First-principles data

When amorphous Si65Na22Ba13 oxide is calculated with r2SCAN+rVV10 (remark: a learned potential made the glass; this method failed its lab check; its conductivities tend to be low), the Allen–Feldman (AF) thermal conductivity at room temperature is 0.640 W/(m K) and the heat diffusivity at room temperature is 0.355 mm²/s.
We ran r2SCAN with HSE06's shift on aluminum yttrium oxynitride glass (Al0.62Y0.38ON0.333) (remark: a learned potential made the glass) and found that its calculated E_Tauc is 4.339 eV and its refractive index (633 nm) is 1.939.
We ran r²SCAN on glassy Fe0.59Cr0.25B0.11Si0.05 (remark: a learned potential made the glass) and found that its material density is 6.969 g/cc, its ⟨CN⟩ is 12.305, its average bond length is 2.549 Å and its formation energy is 0.165 eV/atom.
We ran r²SCAN on silicon yttrium aluminum oxynitride glass (Si0.46Y0.28Al0.26O1.436N0.196) (remark: a learned potential made the glass) and found that its formation energy is -2.971 eV/atom.
We ran HSE on H_O in gallium-oxygen glass (40 at.% Ga and 60 at.% O) (mean over sites, Fermi level at the valence band's top, against H2 molecules and O2 molecules) (remark: this method failed its lab check; a learned potential made the glass) and found that its ΔHf of the defect, charge state +1 is 0.61 eV, its ΔHf of the defect, charge state 0 is 5.19 eV and its ΔHf of the defect, charge state -1 is 8.26 eV.
We ran r2SCAN+rVV10 on SiH glass (atomic ratio Si:H = 54:46, density 1.951 g/cm³) (remark: a learned potential made the glass) and found that its pressure (p) is 4.9 GPa.
We ran r2SCAN+rVV10 on In0.58Si0.25Mg0.17Ox glass (remark: a learned potential made the glass; this method failed its lab check; its conductivities tend to be low) and found that its vibrational thermal conductivity at 100 K in the Allen–Feldman model is 0.385 W/(m K), its vibrational thermal conductivity at 150 K in the Allen–Feldman model is 0.512 W/(m K), its vibrational thermal conductivity at 200 K in the Allen–Feldman model is 0.599 W/(m K), its vibrational thermal conductivity at 250 K in the Allen–Feldman model is 0.659 W/(m K), its vibrational thermal conductivity at 400 K in the Allen–Feldman model is 0.754 W/(m K) and its vibrational thermal conductivity at 500 K in the Allen–Feldman model is 0.783 W/(m K).
We ran r2SCAN+rVV10 on Sn0.63Ga0.27Zn0.1Ox glass (remark: a learned potential made the glass; this method failed its lab check; its conductivities tend to be low) and found that its vibrational thermal conductivity at 100 K in the Allen–Feldman model is 0.440 W/(m K), its vibrational thermal conductivity at 150 K in the Allen–Feldman model is 0.587 W/(m K), its vibrational thermal conductivity at 200 K in the Allen–Feldman model is 0.690 W/(m K), its vibrational thermal conductivity at 250 K in the Allen–Feldman model is 0.762 W/(m K), its vibrational thermal conductivity at 400 K in the Allen–Feldman model is 0.876 W/(m K) and its vibrational thermal conductivity at 500 K in the Allen–Feldman model is 0.911 W/(m K).